Task: estimate the r²SCAN result for Fe<sub>2</sub>CoIr<sub>5</sub> [I4/mmm].
Answer: volume 13.4 Å^3/atom

Task: estimate the r2SCAN+rVV10 result for CsSrSmCl6 [P-31c].
Answer: effective mass of electrons 9.30 m₀

Q: What does r²SCAN give for La<sub>2</sub>Pd<sub>4</sub>Ga<sub>5</sub> [Fmmm]?
A: The ⟨V<sub>Bader</sub>⟩(La) is 22.2 Å3, the ⟨V<sub>Bader</sub>⟩(Pd) is 20.7 Å3 and the ⟨V<sub>Bader</sub>⟩(Ga) is 16.9 Å3.

Task: estimate the r²SCAN result for La2CoIr3Si4 [P-4m2].
Answer: shear modulus G 91.4 GPa, Young's modulus 225 GPa, Poisson's ratio 0.23, mass per unit volume 9.79 g/cm³, bulk modulus (K) 138 GPa and universal anisotropic index 0.35